## Mg5STe4 (space group I-4m2)
r2SCAN results
elastic constant C13: 35.45 GPa
elastic constant C33: 47.83 GPa
elastic constant C44: 20.39 GPa
Poisson's ratio (Hill average): 0.340
longitudinal speed of sound in a polycrystal: 4.144 km/s
transverse speed of sound in a polycrystal: 2.038 km/s

## NiPtSi (space group P4₂/mmc, #131)
r2SCAN results
density of states within about 0.2 eV of the Fermi level: 0.345 states/eV per atom
Drude plasma energy (mean over directions): 6.121 eV
Drude plasma energy (in the basal plane): 5.255 eV
Drude plasma energy (along c): 7.559 eV
resistivity times mean free path, ρλ (mean over directions): 11.10 10⁻¹⁶ Ω m²
resistivity times mean free path, ρλ (in the basal plane): 16.65 10⁻¹⁶ Ω m²

## ordered Sc₀.₂Al₀.₈N (space group I4/m, #87)
r2SCAN results
lowest optical phonon at the zone centre (negative if imaginary): 288.4 cm⁻¹

## ZnNiRhCa₂ (space group Imm2, #44), 9 GPa
v2-sregTM results
calculated band gap: 0.00 eV

## Y2CN2O2 (space group P63/mmc), +2.25% uniaxial strain along [0001]
LAK results
calculated band gap: 4.28 eV

## HgGa₃Ti₄ (space group I4/mmm, #139)
HSE06 results
calculated band gap: 0.00 eV

## Pd₅SiP (space group P4/mmm, #123), at the lattice parameters of Ni₅SiP
rMS-RPBEl results
density of states within about 0.2 eV of the Fermi level: 0.301 states/eV per atom

## Al₄Ga₂PdY (space group P4/mmm, #123)
PBEsol results
density of states within about 0.2 eV of the Fermi level: 0.190 states/eV per atom

## MoHgO₄ (space group C2/c, #15), under uniaxial strain of +1.6% in the [100] direction
WC results
energy relative to the unstrained cell: 1.399 meV/atom
uniaxial stress, positive in tension: 2.168 GPa

## KRbLaBiSe4 (space group P2/m)
r2SCAN+SOC results
volume: 32.6 Å³ per atom

## Pt₃NiTa₆ (space group Amm2, #38)
mBEEF results
volume: 16.0 Å³ per atom

## Bi₂Ba₂O₂S₃ (space group C2/m, #12)
PBEsol results
remark: without LO-TO splitting
highest zone-center phonon frequency: 542 cm⁻¹

## ZnMn₂Sc₃ (space group P4/mmm, #123)
PBEsol+DMFT results
largest lasting moment of a d shell in the paramagnet: 2.123 μB
largest instantaneous moment of a d shell: 2.705 μB

## RuTi₂ (space group P4/mmm, #123)
r2SCAN+SOC results
volume: 15.3 Å³ per atom

## HfZrSi2O8 (space group I-4), +2.4% biaxial strain in the (001) plane, other dimensions held
HSEsol results
calculated band gap: 5.74 eV

## Ta2CSi (space group Pmn21)
HSEsol+SOC results
density of states within about 0.2 eV of the Fermi level: 0.247 states/eV per atom

## SnPb₄Se₂Te₃ (space group R3m, #160), (0001)-plane biaxial strain: -4.5%, cell clamped out of plane
MACE-MPA-0 (machine-learned potential) results
energy relative to the unstrained cell: 40.12 meV/atom
mean in-plane stress, positive in tension: -4.820 GPa

## Ga₆NP₅ (space group Pmm2, #25)
r2SCAN results
mean electron effective mass: 0.14 electron masses

## Ti₃B₄ (space group Immm, #71)
r2SCAN results
density of states within about 0.2 eV of the Fermi level: 0.311 states/eV per atom

## Mo₂Ta₃ (space group R3̄m, #166)
PBEsol results
bulk modulus: 237 GPa

## ordered Sc₀.₅Ga₀.₅N (space group P3m1, #156)
HSE06 results
volume: 12.9 Å³ per atom

## Sn₃TiO₈ (space group C222, #21)
rigid-ion Morse (force field) results
energy of mixing from TiO2 and SnO2 in the I41/amd structure: 7.075 meV/atom

## AlIrOsHf (space group F4̄3m, #216)
LDA results
calculated smallest direct gap: 0.311 eV

## Sn₂Al₃RuSc₃ (space group P6̄2m, #189)
rev-vdW-DF2 results
formation energy: -0.64 eV per atom

## In₃KBr₄ (space group Cmmm, #65)
r2SCAN results
lowest optical phonon at the zone centre (negative if imaginary): -32.78 cm⁻¹
mean electronic relative permittivity: 4.682
long-wavelength refractive index (mean over directions): 2.164

## SnCa₃Se₄ (space group P4/mmm, #123), -2.4% equibiaxial strain in (001)
rVV10 results
energy relative to the unstrained cell: 14.04 meV/atom
mean in-plane stress, positive in tension: -3.646 GPa

## ZnCa₂Te₂S (space group Immm, #71)
PBEsol results
mean electron effective mass: 0.70 electron masses

## Ni2AgCuIn2 (space group P3m1), -2% biaxial strain in the (11-20) plane
r2SCAN+rVV10 results
remark: doubtful
energy relative to the unstrained cell: 7.678 meV/atom

## AgZrGe₂ (space group P4/nmm, #129)
SevenNet-l3i5 (machine-learned potential) results
bulk modulus: 112 GPa

## Nb₂O₅ (space group Ama2, #40)
HSE06 results
formation energy: -2.67 eV per atom
lab value: Nb2O5 (phase not stated): formation enthalpy -1945.4 kJ/mol

## BiTlAu₂Cl₆ (space group R3̄, #148)
r2SCAN results
remark: doubtful: it relaxed to a cell whose proportions differ from the given one's by over 8%
mean electronic relative permittivity: 4.269
long-wavelength refractive index (mean over directions): 2.066

## BiBaLi₂P (space group I4mm, #107)
optB86b-vdW results
remark: doubtful: it includes the strain energy of another functional's geometry
formation energy: -0.76 eV per atom